{"compound": "[Sc(C6H5O7)(H2O)4] in water", "system": "distorted pentagonal bipyramidal, singlet, ligand bound by 1 alcohol O and 2 carboxyl O, protonated at carboxyl O; ligand, in any protonation state: citrate", "method": "ωB97M-V/SMD//B3LYP-D4 with no outer waters", "Wiberg bond index between Sc and the ligand alcohol O": 0.55, "lowest Sc–O(carboxyl) Wiberg bond index": 0.40, "maximum Sc–O(carboxyl) Wiberg bond index (WBI)": 0.48, "WBI_min(Sc–OH2)": 0.29, "max. WBI(Sc–OH2)": 0.30}
{"compound": "TaN(10-11) surface reaction Ta(NH)I4* → Ta(NH)I3* + I* (ε phase, N-terminated slab)", "method": "harmonic transition-state theory on rev-vdW-DF2", "remark": "this method missed its lab check on barriers; a pose with a barely broken bond is lower", "base-10 logarithm of the per-site reverse rate constant in s⁻¹ at 300 °C and unit coverages": 8.5}
{"compound": "wurtzite ZnO", "space_group": "P63mc", "system": "vanadium (V, which isn't a vacancy) on Zn's site, in its lowest form at each charge", "method": "DD-r²SCAN", "remark": "not checked against measurements", "relaxation volume (charge state +1, electron reservoir at the VBM) [Å^3]": 2.8, "Ω_rel for q = +1 with EF at the conduction-band minimum [Å^3]": 5.3, "biaxial strain coefficient of the formation energy ((001) plane, tensile strain positive) in charge state +1, Fermi energy at the valence-band maximum [meV/%]": -55, "formation energy strain slope, uniaxial tension ∥ [100], q = +1, EF − E_VBM = 0 [meV/%]": -15}
{"compound": "interstitial H in non-crystalline Ga-Zn oxide of metal ratio Ga:Zn = 5:1", "system": "model 5 (174 atoms/cell)", "method": "HSE06 + transition-state theory with r²SCAN prefactors", "remark": "a learned potential made the glass; the activation energy is too high, to judge by measurements", "log10 D0 (cm²/s), q = +1, 100–400 °C": -1.8}
{"compound": "low-cristobalite SiO2(101) (single-silanol coverage: 4.9 nm⁻²)", "system": "band of the O-H stretch of OH bonded to Hf (the 2nd highest in wavenumber of 3 such; one mode per cell) at the reacting site after the step O-HfCl(OH)2* + H2O → O-Hf(OH)3* + HCl (earlier: HfCl4 binds at O-H and loses Cl as HCl, then H2O replaces the grafted group's Cl with OH, releasing HCl (twice)), 1.6 nm² surface cell", "method": "rev-vdW-DF2", "remark": "not checked against measurements; the product may have lower forms", "infrared intensity I⊥ (per cell, field perpendicular to the surface plane) [km/mol]": 0.7}
{"compound": "isolated slab with 6 metal-atom layers built from bulk P42/nmc Hf0.5Zr0.5O2 in the (001) orientation", "system": "indexing cell: 3.6 × 3.6 × 5.2 Å, cation order: alternating Hf/Zr planes, H2O coverage: 4 per 26 Å² cell on each face", "method": "r²SCAN on r²SCAN+rVV10 geometries", "remark": "not checked against measurements; it may have no barrier to the lower form; some molecules are loosely bound and turn easily; sensitive to the arrangement of H; only metastable", "size of the vacuum-level shift from one face to the other [eV]": 0.08}
{"compound": "monoclinic HfO2", "space_group": "P21/c", "system": "Y on Hf's site next to a vacancy of O, in its lowest form at each charge", "method": "HSE06", "remark": "its two charges lie on unlike sites or axes; not checked against measurements", "(0/−) charge transition level above the VBM [eV]": 4.52, "pressure coefficient of the (0/-1) transition level relative to the valence band maximum [meV/GPa]": 1, "shift per unit pressure of the (0/-1) trap depth measured from the conduction band edge, EC − ET [meV/GPa]": -1}
{"compound": "monoclinic ZrO2", "system": "pair made of a Ti dopant on a Zr site and a Ga dopant on a Zr site, in the q = -1 charge state", "method": "r2SCAN", "remark": "such values missed their lab check", "initial-state O 1s BE shift vs. pristine bulk (one atom, 1.0 Å from defect center) [eV]": -0.33, "initial-state O 1s BE shift vs. pristine bulk (one atom, 2.1 Å from defect center) [eV]": 0.00, "initial-state O 1s BE shift vs. pristine bulk (one atom, 2.2 Å from defect center) [eV]": -0.24, "initial-state O 1s BE shift vs. pristine bulk (one atom, 2.4 Å from defect center) [eV]": -0.30, "initial-state O 1s BE shift vs. pristine bulk (one atom, 2.7 Å from defect center) [eV]": -0.22, "O 1s binding-energy shift from the defect-free crystal in the initial-state approximation (average of 2 atoms 2.9 Å from the defect center) [eV]": -0.29}
{"compound": "amorphous In-Ga oxide (In:Ga = 2:1)", "system": "Ga atom (bonded to 4 O at 1.88 to 1.93 Å), defect-free, quenched sample 8", "method": "r²SCAN with semicore states", "remark": "such values missed their lab check; a learned potential made the glass", "⁷¹Ga quadrupole coupling constant (C_Q) [MHz]": -18.0}
{"compound": "MgO(100), initially bare, with O swapped for 2 F at 11.4 nm⁻²", "system": "recoil ejection of MgF from the surface, MgF incl. shared ligands, outward surface-normal kick, 4 Mg-F, 1 F-Mg surface bonds, Mg 0.45 Å below the top atom, 1.41 nm² cell, 0 K", "method": "PBEsol on r²SCAN geometries", "remark": "not checked against measurements", "rigid separation energy of neutral MgF from the surface (no atoms relaxed) [eV]": 10.00}
{"compound": "a single Pt adatom on Cu(110) under 3% of biaxial tension", "method": "transition-state theory on PBEsol with r²SCAN+rVV10's prefactor", "remark": "not checked against measurements; the adatom is metastable, as it's lower once it enters or rearranges the surface; the prefactor is assumed, and may be tenfold off", "kex per path, adatom ↔ surface atom (T = 25 °C) [s⁻¹]": 480000, "kex per path, adatom ↔ surface atom (T = 100 °C) [s⁻¹]": 1e+07, "kex per path, adatom ↔ surface atom (T = 250 °C) [s⁻¹]": 3.2e+08, "kex per path, adatom ↔ surface atom (T = 400 °C) [s⁻¹]": 2.2e+09}
{"compound": "NH2 adsorbed on the hydroxylated (110) surface of rutile SnO2 carrying 4.7 terminal and 4.7 bridging OH per nm²", "system": "undissociated, 0.78 molecules/nm²", "method": "RPBE-D3//r²SCAN+rVV10", "remark": "not checked against measurements; depends on the slab's thickness; at best metastable, as a reacted form is lower in r2SCAN+rVV10", "adsorption energy, defined as E(adsorbate/surface) − E(surface) − E(free adsorbate) [eV]": -0.40}
{"compound": "anatase TiO2 (I41/amd) doped with Ta on 1.56% of the Ti sites (4.6×10²⁰ cm⁻³)", "system": "periodic charge-neutral doping, pristine r2SCAN lattice constants, SOC not included", "method": "r2SCAN", "remark": "the same calculation in HSE06 missed its lab check", "calculated ΔEg (undoped host, same electron density, jellium background) [eV]": 0.021, "optical effective mass of the undoped host with the same number of electrons added in a jellium background [m_0]": 0.773, "Drude plasma frequency of the pristine host with the same electron concentration and a uniform compensating background [eV]": 0.903}
{"compound": "atomic I adsorbed on Ru(0001) precovered with 5.9 C2H5 per nm²", "system": "1.02 nm² cell", "method": "RPBE//rev-vdW-DF2", "remark": "the same calculation in rev-vdW-DF2 missed its lab check on clean surfaces", "energy of adsorption (negative = exothermic) [eV]": -2.00, "change in adsorption energy relative to the clean surface (positive = weaker binding) [eV]": 0.97}
{"compound": "5-atom zinc nucleus on the clean GaAs(110) surface", "system": "best structure from the search, no reaction with the substrate", "method": "r²SCAN+rVV10", "remark": "this method missed its lab check; may include a change of the surface itself; the flat form isn't level", "ΔE for detaching one adatom to infinite separation on the surface [eV]": 0.14}
{"compound": "Cr(C4H6)(CO)4 in the solid state, C4H6 being SMILES C=CC=C", "system": "P-1 molecular crystal with 2 formula units in the primitive unit cell", "method": "rev-vdW-DF2", "density ρ [g cm⁻³]": 1.678, "lowest optical phonon frequency at Γ [1/cm]": 41}
{"compound": "interstitial H near the interface of GeO2 on Ge(001)", "system": "0.3 Å into the amorphous GeO2 from interface 1, bonded to 1 O at charge +1, bonded to 1 Ge at charge -1", "method": "HSE06", "remark": "one site in one model; includes a wider rearrangement of the stack; this method missed its lab check", "energy of the +1/-1 charge transition level above the valence-band maximum of germanium [eV]": 0.56, "Ec − E(+1/-1), Ge [eV]": 0.11, "defect level (+1/-1) above EV of a-GeO2 [eV]": 4.10, "CTL (+1/-1) depth below the a-GeO2 CBM [eV]": 1.08}
{"compound": "antiparallel bilayer of CdI2-type ZnCl2 on PtS2 with its upper layer shifted 7/12 of the cell's long diagonal from AbC CbA stacking", "system": "sites lettered from the bottom, anions upper-case, strained to a shared lattice, AbC AcB at 1/3", "method": "r²SCAN+rVV10", "remark": "not checked against measurements", "stacking energy with respect to AbC AcB [meV per unit cell]": 6.12, "interlayer distance between facing atomic planes [Å]": 3.170, "electrostatic potential jump from the vacuum below to the vacuum above [mV]": 124.7}
{"compound": "a 4-atom Pd cluster on bare RuAl(110)", "system": "lowest form found, unreacted with the surface", "method": "r²SCAN+rVV10", "remark": "this method missed its lab check; the program warned about an electronic state; the slab's magnetism may be an artefact; this method wrongly makes the bulk metal magnetic", "energy per atom above the bulk-metal reference [eV]": 0.04}
{"compound": "hydroxylated α-Al2O3(0001) surface bearing 15.3 bridging OH per nm²", "system": "reaction O-H* + TaF5 → O-TaF4* + HF (first ligand exchange), cell area 1.37 nm²", "method": "r²SCAN+rVV10", "remark": "not checked against measurements; includes a rearrangement of the surface", "E(pre-reaction complex) − E(surface) − E(gas-phase reactant) [eV]": -2.03}
{"compound": "cluster of 6 Mn atoms on freestanding single-layer MoS2 with one S vacancy per 16 top-layer S sites", "system": "best structure from the search, no reaction with the substrate", "method": "r²SCAN+rVV10", "remark": "this method missed its lab check; each separated part has a vacancy of its own", "energy gain per atom on clustering of isolated adatoms (positive if clustering is favorable) [eV]": -1.08, "ΔE of fission into supported clusters of size 4 and 2 [eV]": -0.46}
{"compound": "orthorhombic IrSi", "space_group": "Pnma", "system": "Ni diffusing by the vacancy mechanism, Ir-substitutional, in a pair with V_Ir, axes chosen so that c > a > b", "method": "RPBE on r²SCAN geometries", "remark": "not checked against measurements", "solute–vacancy binding enthalpy at 0 K (positive when the pair is bound) [eV]": 0.01}
{"compound": "Ir(C2H4)2Cp adsorbed on Ir(111) precovered with 5.6 CO per nm²", "system": "supercell area of 1.61 nm²", "method": "rev-vdW-DF2", "remark": "this method missed its lab check on clean surfaces", "formation energy (against Ir(C2H4)2Cp(g)) [eV]": -0.96, "change in adsorption energy relative to the clean surface (positive = weaker binding) [eV]": 0.11}
{"compound": "cubic ordered Ga0.25Al0.75P", "space_group": "P-43m", "system": "As dopant on a Ga site, atomically ordered alloy", "method": "r2SCAN", "dNN(As–P) at q = 0 [Å]": 2.50, "displacement of As from the lattice site in charge state 0 [Å]": 0.01}
{"compound": "non-crystalline Ga-Zn oxide of metal composition Ga:Zn = 1:1", "system": "Ga atom (bonded to 4 O; 2.91 Å from the defect) at an O vacancy holding two H (charge 0; as two H on metals; the missing O was bonded to 2 Ga and 1 Zn; nearest metals Ga at 1.8 Å, Ga at 1.9 Å, Zn at 2.4 Å, Zn at 2.6 Å and Ga at 3.4 Å)", "method": "HSE06 on r²SCAN geometries", "remark": "such values missed their lab check; a learned potential made the glass; includes a lasting rearrangement of the glass", "⁷¹Ga quadrupole coupling constant (C_Q) [MHz]": -16.9}
{"compound": "clean NiSi(010) (Pnma setting, b the shortest axis)", "system": "O atom (bonded to C and Ti, and to Si of the surface; one of 3 alike) of intact adsorbed Ti(OMe)4, adsorbed at an areal density of 0.89/nm²", "method": "r²SCAN+rVV10", "remark": "the thin slab distorts; the surface is metastable, as it has a lower form; partly dissociated, with a bond stretched by over 18%", "d(O–C) [Å]": 1.43, "d(O–Ti) [Å]": 2.09, "adsorbate–substrate bond distance d(O–Si) [Å]": 1.75, "vertical distance above the highest heavy atom of the adsorbate-free surface [Å]": 1.7}
{"compound": "the gas-phase protolysis TaH(CH3)2Cl2 + H2 → TaH2(CH3)Cl2 + CH4", "method": "PBE0-D3(BJ)//ωB97X-D3(BJ)", "remark": "the same calculation in ωB97M-V missed its lab check on transition metals' reaction enthalpies", "ΔrH(298 K) [kJ/mol]": -8.7}
{"compound": "the gas-phase ligand exchange Ru(CH3)Cp(CO)2 + Al(CH3)3 → Ru(CH3)2(CO)2 + Al(CH3)2Cp", "method": "ωB97X-D3(BJ)", "TS entropy at 298 K and 1 bar relative to separated reactants (singlet pathway, step 1 of 2) [J/(mol K)]": -190.2, "ΔZPE‡ relative to separated reactants (singlet path, step 1 of 2) [kJ/mol]": 4.0}
{"compound": "bilayer of α-In2Se3-type In2Te3 (fourfold side down) in AbBcA CaAbC stacking", "system": "stacking written from the bottom layer up, anion sites capitalized", "method": "rev-vdW-DF2", "remark": "not checked against measurements; rough, as the gap is nearly or fully closed; a layer's own planes slip at some shifts, so it may keep its form only by symmetry; sensitive to the choice of valence shells", "energy relative to AbBcA BcCaB stacking [meV per unit cell]": 23.09, "interlayer distance between facing atomic planes [Å]": 3.217}
{"compound": "non-crystalline In-Zn oxide of metal composition In:Zn = 1:1", "system": "In atom (bonded to 5 O; 3.48 Å from the defect) at interstitial H (charge -1; as a hydroxyl; nearest metals Zn at 2.3 Å, In at 2.5 Å, Zn at 2.5 Å, Zn at 2.7 Å and In at 3.0 Å)", "method": "r2SCAN", "remark": "such values missed their lab check, which had only other elements; a learned potential made the glass; it may ionize in a larger cell; metals trap two of the electrons, and in HSE06 such forms are almost never as stable as charge +1; includes a lasting rearrangement of the glass", "quadrupole coupling constant C_Q of ¹¹⁵In [MHz]": -290, "η (EFG)": 0.39}
{"compound": "orthorhombic RhSi", "space_group": "Pnma", "system": "Sb in solid solution, rich limits from the elemental reference phases or the onset of spontaneous vacancy formation, neglecting secondary compound phases", "method": "optB86b-vdW on r²SCAN geometries", "remark": "not checked against measurements", "equilibrium activation energy for diffusion by the interstitial mechanism, relative to its most stable site (Rh-rich limit) [eV]": 6.30, "equilibrium activation energy for diffusion by the interstitial mechanism, relative to its most stable site (Si-rich limit) [eV]": 4.73}
{"compound": "the reactant complex of the gas-phase oxidative addition CoH(PF3)3 + NH3 → CoH2(NH2)(PF3)3", "system": "singlet", "method": "ωB97X-D3(BJ)", "N-H bond length (bond that breaks during the reaction) [Å]": 1.01, "Mayer bond order for the nitrogen–hydrogen bond that undergoes cleavage in the reaction": 0.96, "cobalt–nitrogen distance for the bond that the reaction forms [Å]": 2.03, "cobalt-nitrogen bond order from Mayer analysis for the bond that the reaction forms": 0.51, "cobalt–hydrogen distance for the bond that the reaction forms [Å]": 2.58, "cobalt-hydrogen bond order from Mayer analysis for the bond that the reaction forms": 0.00}